| crystal | space group | case | method | remark | volume [Å³/atom] |
|---|---|---|---|---|---|
| rhombohedral cesium barium fluoride (CsBaF3) | #161 | - | DFT (PBEsol) | - | 24 |
| cubic Mg-Ti-Cu-Pt compound MgTiCuPt | #216 | - | r2SCAN+SOC | - | 15 |
| W5Mo | P4/mmm | - | r2SCAN meta-GGA | - | 16 |
| tetragonal GaSb (gallium antimonide) | #136 | - | r2SCAN meta-GGA | - | 31 |
| triclinic H2InI5 | #1 | - | MACE-MPA-0+D3(BJ) (machine-learned potential) | - | 35 |
| rhombohedral In2Al5Sb4As3 | #160 | at 3 GPa | LC-ωPBE+SOC | - | 26 |
| rhombohedral Ga3Al2N4P | #160 | -0.5% biaxial strain in the (10-10) plane | HSE12 | - | 12 |
| orthorhombic titanium molybdenum aluminum nitride (Ti2MoAlN2) | #44 | - | r2SCAN+SOC | - | 12 |
| trigonal vanadium tungsten nitride (VWN) | #157 | - | r2SCAN meta-GGA | - | 11 |
| tetragonal Cu-Ag-Al compound Cu2AgAl3 | #123 | - | EAM (force field) | doubtful: it relaxed to a cell whose proportions differ from the given one's by over 8% | 15 |
| Th2NAsO | P3m1 | +1% biaxial strain in the (0001) plane | r2SCAN meta-GGA | - | 20 |
| orthorhombic InAl2NP2 | #44 | - | r2SCAN meta-GGA | - | 18 |